| Formula | Space group | Theory | Modulus of rigidity (G) [GPa] | Young's modulus [GPa] | Negative ratio of transverse to axial strain | Calculated density [g/cc] | Bulk modulus (K) [GPa] | Universal anisotropic index | measured |
|---|---|---|---|---|---|---|---|---|---|
| Sr4MgIn | P4/mmm | DFT-r2SCAN | 12.6 | 30.9 | 0.22 | 3.22 | 18.4 | 0.48 | - |
| diplatinum silicide | P-62m | DFT-r2SCAN | 30.5 | 87.5 | 0.43 | 15.9 | 216 | 13 | density 16.271 g/cm³ (β, Fe2P type, X-ray density) |
| Mg8Ni2Rh | C2/m | DFT-r2SCAN | 26.3 | 69.6 | 0.32 | 3.66 | 65.2 | 5.9 | - |
| Sr2MgSb2 | Cmc2_1 | r²SCAN+rVV10 | 21.3 | 53.1 | 0.25 | 4.36 | 32.9 | 0.99 | - |
| Co3Ni | Pmmn | DFT-r2SCAN | 112 | 288 | 0.29 | 9.23 | 229 | 0.17 | - |
| Ba3GdInS6 | R-3c | r²SCAN+rVV10 | 30.9 | 78.1 | 0.26 | 4.97 | 54.3 | 0.19 | - |
| Ca2Pd6P | C2/m | DFT-r2SCAN | 31.2 | 86.0 | 0.38 | 7.96 | 117 | 0.45 | - |
| PdSiF6 | R-3 | DFT-r2SCAN | 31.1 | 74.1 | 0.19 | 4.43 | 37.9 | 4.8 | - |